We ran r²SCAN on orthorhombic V<sub>6</sub>CrFe [Cmmm, orthorhombic] and found that its bulk modulus K is 163 GPa.
When tetragonal ScNbRh<sub>2</sub> [P4/mmm, tetragonal] is calculated with r²SCAN, the Sc 3d partial density of states at the Fermi level per eV per Sc atom is 0.31, the Nb 4d partial density of states at the Fermi level per eV per Nb atom is 1.37 and the Rh 4d partial density of states at the Fermi level per eV per Rh atom is 0.46.